formula	case	theory	remark	dissociation energy at 0 K [eV]
the gas-phase dissociation GeClI⁻ → GeI + Cl⁻	-	ωB97M-V//ωB97X-D3(BJ)	not checked against measurements	2.04
gas-phase dissociation FeCpH(CO)⁺ (rearranged) → FeCp(CO)⁺ + H	-	ωB97M-V//ωB97X-D3(BJ)	not checked against measurements; a ground state's spin is unsure	2.33
unimolecular decomposition GeF(OH)3⁻ → OH + GeF(OH)2⁻ in vacuum	-	ωB97M-V//ωB97X-D3(BJ)	not checked against measurements	1.83
gas-phase dissociation Mo(NtBu)H2⁻ → MoH2⁻ + NtBu	-	ωB97M-V//ωB97X-D3(BJ)	not checked against measurements	4.45
gas-phase H-loss channel FSO3H⁻ → OSFO2⁻ + H (parent anion made up of loosely bound fragments)	parent molecule: fluorosulfonic acid	ωB97M-V//ωB97X-D3(BJ)	not checked against measurements	1.58
anion dissociation (MoOF⁻ → MoO + F⁻, gas phase)	-	ωB97M-V//ωB97X-D3(BJ)	not checked against measurements	4.06
dissociation of isolated GaH⁻ to the Ga⁻ + H limit	-	ωB97M-V//ωB97X-D3(BJ)	not checked against measurements; an atom's spin-orbit lowering may be too small; more diffuse functions might bind the anion more	2.67
the gas-phase dissociation LiH⁻ → Li⁻ + H	-	ωB97M-V//ωB97X-D3(BJ)	not checked against measurements; more diffuse functions might bind the anion more	2.16
the gas-phase dissociation CoBr(CO)2⁻ → Co(CO)2⁻ + Br	-	ωB97M-V//ωB97X-D3(BJ)	not checked against measurements; unsure, as CCSD(T) disagrees; spin-contaminated; a ground state's spin is unsure	4.23
gas-phase dissociation InH3(NMe3)⁺ (in loosely held pieces) → InH3⁺ (as loosely held pieces) + NMe3	-	ωB97M-V//ωB97X-D3(BJ)	not checked against measurements	1.99
gas-phase dissociation HfH(iPr)3⁺ (rearranged) → Hf(iPr)3 + H⁺	-	ωB97M-V//ωB97X-D3(BJ)	not checked against measurements	9.78
gas-phase dissociation SnCl4(PMe3)⁻ → SnCl3(PMe3) + Cl⁻	-	ωB97M-V//ωB97X-D3(BJ)	not checked against measurements	1.75